Computed values

CaF2 (Fm-3m), fluorite-type structure, in tension along [110], other stresses relaxed / DFT (r2SCAN) / length of the most stretched Ca–F bond at 0% tensile strain 2.353 angstrom / length of the most stretched Ca–F bond at 1% tensile strain 2.365 angstrom / length of the most stretched Ca–F bond at 2.5% tensile strain 2.383 angstrom / length of the most stretched Ca–F bond at 5% tensile strain 2.416 angstrom / length of the most stretched Ca–F bond at 7.5% tensile strain 2.451 angstrom / length of the most stretched Ca–F bond at 10% tensile strain 2.488 angstrom